According to DFT-r2SCAN, the (101) surface of LaRh2P2 (P4/nmm) has a γ_surf of 1.03 J/m2.

At the DFT-r2SCAN level, the (10-11) facet of Ba2Ir5Ga2 (R-3m) shows a γ_surf of 1.28 J/m2.

At the DFT-r2SCAN level, the (001) facet of SrIrAl4 (Pmma) shows a γ_surf of 0.98 J/m2.

According to DFT-r2SCAN, the (190) facet of Sc4AlN3 (Cmcm) has a γ_surf of 1.31 J/m2.

According to DFT-r2SCAN, the (110) facet of ScHfPt2 (Fm-3m) has a γ_surf of 1.31 J/m2.

At the DFT-r2SCAN level, the (105) facet of CaPd2As2 (I4/mmm) shows a γ_surf of 0.70 J/m2.

According to r²SCAN+rVV10, the (10-1) facet of In6Se7 (P21/m) has a γ_surf of 0.48 J/m2.

At the DFT-r2SCAN level, the (0001) facet of KHf2TaN4 (P63mc) shows a γ_surf of 0.50 J/m2.

At the r²SCAN+rVV10 level, the (103) facet of Cd6ZnSb2Te4 (P21/c) (remark: perhaps lowered by a distortion) shows a γ_surf of 0.57 J/m2.

At the DFT-r2SCAN level, the (001) facet of CoCu4Ge (P21/m) (spin polarization neglected) shows a γ_surf of 1.55 J/m2.

According to DFT-r2SCAN, the (111) facet of SrAcAlTiO6 (P4/nmm) has a γ_surf of 1.40 J/m2.

According to r²SCAN+rVV10, the (010) surface of GaSI (Pca21) has a γ_surf of 0.11 J/m2.

According to DFT-r2SCAN, the (131) facet of CaNiAs2 (Cmcm) (spin polarization neglected) has a γ_surf of 0.68 J/m2.

At the DFT-r2SCAN level, the (110) surface of MnCo5Pt4 (C2) shows a γ_surf of 1.99 J/m2.

According to DFT-r2SCAN, the (10-11) facet of ZnTi3N2 (P63/mmc) has a γ_surf of 1.90 J/m2.

According to DFT-r2SCAN, the (111) facet of Ta2NiRu (Cmcm) has a γ_surf of 2.55 J/m2.